Compound  System  Functional  Remark  max. stable charge state q [e]
LiNbO3-type LiTaO3  Pt_Li defect  r2SCAN with HSE06 band edges  a further charge may be stable; the carriers may be the host's own; a charge may not be stable  6